Calculated properties

Formula & Case & Functional & Remark & Increase in infrared intensity per cell (equivalent single line of the same height) [km/mol] \\
\hline
α-cristobalite SiO$_2$(101) surface with 4.9 single silanol groups per nm² & gain peak (mostly the scissor of NH2 bonded to Hf) in the infrared difference spectrum (after less before, reacting groups only, field normal to the surface, 20 cm-1 line width) of the step O-HfBr3* + NH3 → O-HfBr2(NH2)* + HBr (earlier: HfBr4 binds at O-H and loses Br as HBr), in-plane cell area of 1.6 nm² & r2SCAN+rVV10 & not checked against measurements; the product may have lower forms & 7.0 \\